Calculated properties

crystal & system & functional & remark & result \\
\hline
amorphous In-Ga-Zn oxide (In:Ga:Zn = 3:1:1) & O atom (neighbours In at 2.03 Å (which has 4 O), In at 2.08 Å (4 O), In at 2.16 Å (6 O); 3.47 Å from the defect) at an O vacancy (charge +1; the missing O was bonded to 3 In and 1 Ga; nearest metals Ga at 1.7 Å, In at 2.2 Å, In at 2.5 Å, In at 2.9 Å and In at 3.4 Å) & LAK on r2SCAN geometries & a learned potential made the glass; this form is never the stable one in HSE06 & site-projected s spin magnetisation (PAW sphere) 0.006 electrons; l = 1 projected spin population in the atom's PAW augmentation sphere 0.066 electrons \\
non-crystalline In–Ga–Zn oxide with [In]:[Ga]:[Zn] = 2:1:1 & In atom (neighbours O at 2.13, 2.16, 2.17, 2.17 and 2.26 Å; nearest metal Zn at 2.91 Å; 2.03 Å from the defect) at an O vacancy (charge +1; the missing O was bonded to 1 In and 2 Ga; nearest metals Ga at 1.8 Å, In at 2.0 Å, Ga at 2.2 Å, Zn at 3.4 Å and In at 3.6 Å) & LAK on r2SCAN geometries & a learned potential made the glass; this form is never the stable one in HSE06 & site-projected s spin magnetisation (PAW sphere) 0.025 electrons; l = 1 projected spin population in the atom's PAW augmentation sphere 0.028 electrons; net spin of d character in the atom's projector augmented-wave sphere 0.011 electrons \\
amorphous In-Ga-Zn oxide (In:Ga:Zn = 1:1:2) & O atom (neighbours Ga at 1.85 Å (which has 4 O), Ga at 1.86 Å (5 O), Zn at 2.05 Å (4 O); H at 2.14 Å; 2.14 Å from the defect) at interstitial H (charge 0; as H on metal; nearest metals Zn at 1.8 Å, Ga at 2.7 Å, Zn at 2.9 Å, In at 2.9 Å and In at 3.2 Å) & HSE06 on r2SCAN geometries & a learned potential made the glass; the structure isn't a minimum in HSE06; this form is never the stable one in HSE06 & site-projected s spin magnetisation (PAW sphere) 0.006 electrons; l = 1 projected spin population in the atom's PAW augmentation sphere 0.067 electrons \\
non-crystalline In–Ga–Zn oxide with [In]:[Ga]:[Zn] = 5:1:3 & O atom (neighbours In at 2.10 Å (which has 4 O), In at 2.10 Å (5 O), Zn at 2.12 Å (4 O), In at 2.18 Å (5 O); 2.77 Å from the defect) at an O vacancy (charge +1; the missing O was bonded to 4 In; nearest metals In at 1.9 Å, In at 2.1 Å, In at 2.1 Å, In at 2.5 Å and Zn at 3.2 Å) & LAK on r2SCAN geometries & a learned potential made the glass; the structure isn't a minimum in HSE06; it may ionize in a larger cell; this form is never the stable one in HSE06 & site-projected s spin magnetisation (PAW sphere) 0.007 electrons; l = 1 projected spin population in the atom's PAW augmentation sphere 0.051 electrons \\
amorphous oxide of Ga and Zn in the atomic ratio 1:2 & Zn atom (neighbours O at 1.90, 1.98 and 2.10 Å; H at 1.68 Å; nearest metal Zn at 2.78 Å; 1.68 Å from the defect) at an O vacancy holding one H (charge 0; as H on metal; the missing O was bonded to 1 Ga and 3 Zn; nearest metals Ga at 2.0 Å, Zn at 2.0 Å, Zn at 2.3 Å, Zn at 2.6 Å and Ga at 3.5 Å) & LAK on r2SCAN geometries & a learned potential made the glass; this form is never the stable one in HSE06 & site-projected s spin magnetisation (PAW sphere) 0.004 electrons; l = 1 projected spin population in the atom's PAW augmentation sphere 0.006 electrons; net spin of d character in the atom's projector augmented-wave sphere 0.002 electrons \\
non-crystalline In–Ga–Zn oxide with [In]:[Ga]:[Zn] = 1:3:6 & Zn atom (neighbours O at 1.95, 1.97, 2.03 and 2.12 Å; H at 2.11 Å; nearest metal Zn at 2.91 Å; 2.11 Å from the defect) at interstitial H (charge 0; as H on metal; nearest metals Zn at 1.8 Å, Zn at 1.8 Å, Zn at 2.1 Å, Zn at 2.4 Å and Ga at 3.0 Å) & HSE06 on r2SCAN geometries & a learned potential made the glass; the structure isn't a minimum in HSE06; this form is never the stable one in HSE06 & site-projected s spin magnetisation (PAW sphere) -0.003 electrons; l = 1 projected spin population in the atom's PAW augmentation sphere -0.002 electrons; net spin of d character in the atom's projector augmented-wave sphere 0.011 electrons \\
non-crystalline In–Ga–Zn oxide with [In]:[Ga]:[Zn] = 1:2:1 & In atom (neighbours O at 2.14, 2.14, 2.17, 2.18 and 2.23 Å; nearest metal Zn at 2.88 Å; 4.31 Å from the defect) at an O vacancy holding one H (charge 0; as H on metal; the missing O was bonded to 2 In, 1 Ga and 1 Zn; nearest metals In at 1.7 Å, Zn at 1.9 Å, Ga at 2.5 Å, In at 2.7 Å and Zn at 3.9 Å) & LAK on r2SCAN geometries & a learned potential made the glass; this form is never the stable one in HSE06 & site-projected s spin magnetisation (PAW sphere) 0.003 electrons; l = 1 projected spin population in the atom's PAW augmentation sphere -0.001 electrons; net spin of d character in the atom's projector augmented-wave sphere 0.001 electrons \\
amorphous InGaZnO4 & In atom (neighbours O at 2.09, 2.14 and 2.17 Å; H at 2.25 Å; nearest metal Zn at 2.79 Å; 1.63 Å from the defect) with the most spin in its sphere at an O vacancy holding one H (charge 0; as H on metal; the missing O was bonded to 1 In and 3 Zn; nearest metals In at 1.6 Å, Zn at 2.2 Å, Zn at 2.3 Å, Zn at 3.0 Å and In at 3.2 Å) & LAK on r2SCAN geometries & a learned potential made the glass; it may ionize in a larger cell; this form is never the stable one in HSE06 & site-projected s spin magnetisation (PAW sphere) 0.138 electrons; l = 1 projected spin population in the atom's PAW augmentation sphere 0.070 electrons; net spin of d character in the atom's projector augmented-wave sphere 0.000 electrons \\
amorphous oxide of In and Zn in the atomic ratio 1:3 & In atom (neighbours O at 2.03, 2.10, 2.13, 2.21 and 2.32 Å; nearest metal Zn at 2.90 Å; 2.37 Å from the defect) at an O vacancy (charge +1; the missing O was bonded to 1 In and 3 Zn; nearest metals Zn at 2.0 Å, Zn at 2.2 Å, In at 2.4 Å, Zn at 2.8 Å and Zn at 3.4 Å) & r2SCAN & a learned potential made the glass; it may ionize in a larger cell; this form is never the stable one in HSE06 & site-projected s spin magnetisation (PAW sphere) 0.004 electrons; l = 1 projected spin population in the atom's PAW augmentation sphere 0.003 electrons; net spin of d character in the atom's projector augmented-wave sphere 0.003 electrons \\
amorphous oxide of In and Ga in the atomic ratio 3:1 & O atom (neighbours Ga at 1.91 Å (which has 5 O), In at 2.15 Å (5 O), In at 2.20 Å (5 O), In at 2.51 Å (6 O); 2.63 Å from the defect) at an O vacancy (charge +1; the missing O was bonded to 3 In and 1 Ga; nearest metals In at 2.1 Å, In at 2.1 Å, Ga at 2.4 Å, In at 2.6 Å and In at 3.6 Å) & r2SCAN & a learned potential made the glass; it may ionize in a larger cell; this form is never the stable one in HSE06 & site-projected s spin magnetisation (PAW sphere) 0.005 electrons; l = 1 projected spin population in the atom's PAW augmentation sphere 0.038 electrons \\
amorphous oxide of Ga and Zn in the atomic ratio 1:5 & O atom (neighbours Zn at 1.87 Å (which has 4 O), Zn at 1.93 Å (4 O), Zn at 1.97 Å (4 O); 3.6 Å from the defect) at interstitial H (charge 0; as H on metal; nearest metals Zn at 1.7 Å, Zn at 1.7 Å, Ga at 2.9 Å, Zn at 3.0 Å and Zn at 3.1 Å) & HSE06 on r2SCAN geometries & a learned potential made the glass; the structure isn't a minimum in HSE06; this form is never the stable one in HSE06 & site-projected s spin magnetisation (PAW sphere) 0.002 electrons; l = 1 projected spin population in the atom's PAW augmentation sphere 0.070 electrons \\
amorphous oxide of Ga and Zn in the atomic ratio 5:1 & O atom (neighbours Ga at 1.88 Å (which has 4 O), Zn at 2.01 Å (4 O), Ga at 2.05 Å (6 O), Ga at 2.17 Å (4 O); 2.97 Å from the defect) at an O vacancy holding one H (charge 0; as H on metal; the missing O was bonded to 3 Ga and 1 Zn; nearest metals Ga at 1.6 Å, Ga at 1.9 Å, Ga at 2.3 Å, Zn at 2.7 Å and Ga at 3.4 Å) & r2SCAN & a learned potential made the glass; this form is never the stable one in HSE06 & site-projected s spin magnetisation (PAW sphere) 0.004 electrons; l = 1 projected spin population in the atom's PAW augmentation sphere 0.038 electrons \\
non-crystalline In–Ga–Zn oxide with [In]:[Ga]:[Zn] = 2:1:2 & Ga atom (neighbours O at 1.84, 1.87 and 1.88 Å; nearest metal In at 3.03 Å; 1.68 Å from the defect) with the most spin in its sphere at an O vacancy (charge +1; the missing O was bonded to 2 Ga and 1 Zn; nearest metals Ga at 1.7 Å, Zn at 2.0 Å, Ga at 2.3 Å, Zn at 3.0 Å and In at 3.1 Å) & HSE06 on r2SCAN geometries & a learned potential made the glass; it may ionize in a larger cell; this form is never the stable one in HSE06 & site-projected s spin magnetisation (PAW sphere) 0.114 electrons; l = 1 projected spin population in the atom's PAW augmentation sphere 0.098 electrons; net spin of d character in the atom's projector augmented-wave sphere 0.009 electrons \\
amorphous oxide of Ga and Zn in the atomic ratio 1:1 & O atom (neighbours Ga at 1.81 Å (which has 4 O), Zn at 1.99 Å (4 O), Zn at 2.01 Å (3 O); 2.86 Å from the defect) at an O vacancy holding one H (charge 0; as H on metal; the missing O was bonded to 1 Ga and 3 Zn; nearest metals Ga at 1.9 Å, Zn at 2.4 Å, Zn at 2.6 Å, Ga at 2.8 Å and Zn at 2.9 Å) & HSE06 on r2SCAN geometries & a learned potential made the glass; this form is never the stable one in HSE06 & site-projected s spin magnetisation (PAW sphere) 0.005 electrons; l = 1 projected spin population in the atom's PAW augmentation sphere 0.064 electrons \\
amorphous In-Ga-Zn oxide (In:Ga:Zn = 2:2:1) & O atom (neighbours Ga at 1.90 Å (which has 4 O), In at 2.13 Å (4 O), Ga at 2.19 Å (5 O), In at 2.37 Å (6 O); 2.39 Å from the defect) at interstitial H (charge 0; as H on metal; nearest metals In at 2.3 Å, Ga at 2.3 Å, In at 2.4 Å, Ga at 2.4 Å and Ga at 2.9 Å) & HSE06 on r2SCAN geometries & a learned potential made the glass; this form is never the stable one in HSE06 & site-projected s spin magnetisation (PAW sphere) 0.003 electrons; l = 1 projected spin population in the atom's PAW augmentation sphere 0.069 electrons \\
amorphous In-Ga-Zn oxide (In:Ga:Zn = 1:4:1) & In atom (neighbours O at 2.06, 2.07, 2.10 and 2.13 Å; nearest metal Ga at 3.27 Å; 4.16 Å from the defect) at an O vacancy (charge +1; the missing O was bonded to 1 In, 1 Ga and 1 Zn; nearest metals In at 2.0 Å, Ga at 2.1 Å, Zn at 2.2 Å, Ga at 3.3 Å and Ga at 3.7 Å) & LAK on r2SCAN geometries & a learned potential made the glass; this form is never the stable one in HSE06 & site-projected s spin magnetisation (PAW sphere) 0.001 electrons; l = 1 projected spin population in the atom's PAW augmentation sphere 0.000 electrons; net spin of d character in the atom's projector augmented-wave sphere 0.000 electrons \\